Computed values

monoclinic Cs$_2$BaCd$_2$Se$_4$ in C2/m, #12
functional: r²SCAN
remark: doubtful
hole conductivity effective mass (directional harmonic mean): 1.132 m_0

monoclinic Cs$_2$SrPb$_2$Se$_4$ in C2/m, #12
functional: r²SCAN
hole conductivity effective mass (directional harmonic mean): 1.058 m_0

BeSiAs2 in Pmn21
functional: GGA-PBEsol
remark: doubtful
hole conductivity effective mass (directional harmonic mean): 0.406 m_0

Cs3Rb2AuBiSb in R3m
functional: GGA-PBEsol
hole conductivity effective mass (directional harmonic mean): 0.859 m_0
G$_H$: 6.52 GPa
VRH-averaged elastic modulus E: 17.03 GPa
highest phonon frequency at q = 0 for the cell used in the calculation: 159.7 cm^-1
mixing energy relative to Cs$_3$Rb$_2$AuBi$_2$ and Cs$_3$Rb$_2$AuSb$_2$ in the R$\bar{3}$m structure: 0.427 meV/atom
ν$_{VRH}$: 0.306

HfSeH2 in R-3m
functional: GGA-PBEsol
hole conductivity effective mass (directional harmonic mean): 0.701 m_0

triclinic CrTeBr in P$\bar{1}$, #2
functional: rVV10
hole conductivity effective mass (directional harmonic mean): 0.582 m_0
largest atomic spin magnetic moment: 3.116 μ_B

monoclinic LaYSc$_2$O$_8$ in Cm, #8
functional: r²SCAN
remark: doubtful: two programs disagree under PBEsol
hole conductivity effective mass (directional harmonic mean): 2.260 m_0

Cu2CrS4 in I-42m
functional: r²SCAN-L
hole conductivity effective mass (directional harmonic mean): 0.787 m_0

rhombohedral BaPbZr$_2$O$_6$ in R3, #146
functional: r²SCAN+rVV10
hole conductivity effective mass (directional harmonic mean): 1.345 m_0

triclinic Re$_2$SeTe$_3$ in P$\bar{1}$, #2, free-standing 2D crystal, 1-layer
functional: r²SCAN+D3(BJ)
hole conductivity effective mass (directional harmonic mean): 0.873 m_0

orthorhombic Zn$_2$Cd$_2$SSe$_2$Te in Amm2, #38
functional: HSE12
hole conductivity effective mass (directional harmonic mean): 0.291 m_0

orthorhombic NaLi$_2$Nb$_3$Rh$_3$In$_3$ in Imm2, #44
functional: BLYP
remark: doubtful
hole conductivity effective mass (directional harmonic mean): 0.284 m_0